{"compound": "MgTe2 (magnesium ditelluride)", "space_group": "Pnnm", "method": "DFT-HSE06", "calculated direct band gap [eV]": 1.42, "calculated fundamental gap including spin–orbit effects [eV]": 1.39, "calculated lowest direct energy gap with spin–orbit effects [eV]": 1.41}
{"compound": "NiP2O7", "space_group": "P21", "method": "DFT-HSE06", "calculated direct band gap [eV]": 2.06, "calculated fundamental gap including spin–orbit effects [eV]": 2.02}
{"compound": "CsCoNpSe3", "space_group": "Cmcm", "method": "DFT-HSE06", "calculated direct band gap [eV]": 0.84}
{"compound": "Co2Mn3Ti(PO4)6", "space_group": "P1", "method": "r2SCAN+U", "calculated direct band gap [eV]": 0.93}